{"compound": "SiO2 on the Si3N4 substrate", "system": "N atom (bonded to 3 Si at 1.71 to 2.06 Å; 3.2 Å from the defect's centre; 3.2 Å into the amorphous Si3N4 from the interface) at an O vacancy (charge -1; spin moment 1 μB; 0.3 Å into the amorphous Si3N4 from the interface) in a stack", "method": "PBEsol ΔSCF on HSE06 geometries", "remark": "atoms' shifts narrowly missed their lab check; one small model of the interface; the carrier is trapped on other atoms nearby", "ΔE_init(N 1s) relative to the mean binding energy inside defect-free a-Si3N4 [eV]": -0.68, "core-hole relaxation contribution to the N 1s chemical shift vs. the defect-free a-Si3N4 interior average [eV]": -0.35}
{"compound": "α-cristobalite SiO2(101) with 4.9 single silanols per nm²", "system": "N atom (in C4H11N2Sb; bonded to 2 C and Sb) of the adsorbed product of the step O-Sb(NMe2)2* + H → O-Sb(NMe2)(NMeCH2)* + H2 (earlier: Sb(NMe2)3 binds at O-H and loses NMe2 as HNMe2), coverage 0.61 per nm²", "method": "r²SCAN ΔSCF on r²SCAN+rVV10 geometries", "remark": "not checked against measurements; the product may have lower forms", "initial-state part of the N 1s shift (relative to N bonded to 2 C and Sb in gaseous Sb(NMe2)3) [eV]": 1.94}